DFT results

formula, case, method, remark, harmonic frequency [cm⁻¹], harmonic frequency ω of the deuterated analog (D for H) [cm⁻¹]
OH-terminated α-cristobalite SiO2(101) with 4.9 single Si-OH groups per nm², "band of the skeletal bend at N bonded to two C and Mo (mixed with the Mo-N stretch of N bonded to two C and Mo; one mode per cell) at the reacting site after the step O-H* + Mo(NtBu)2(NMe2)2 → O-Mo(NtBu)2(NMe2)* + HNMe2, 1.6 nm² cell", r2SCAN+rVV10, such values missed their lab check in r2SCAN+rVV10; the product may have lower forms, 334, 291